Computed values

substitutional La on the Ti site at the C49-TiSi2(131)/Si(111) interface, 1.3 × 10¹⁴ atoms per square centimeter by DFT-HSE06 (remark: an idealized interface; the same calculation in r2SCAN failed its lab check) => barrier height for electrons (Φ_B,n) 0.75 eV, valence-band Schottky barrier 0.40 eV
ScSi/GaN(000-1) interface by r2SCAN with HSE06 band edges (remark: this method failed its lab check) => n-SBH 0.72 eV, p-SBH 2.43 eV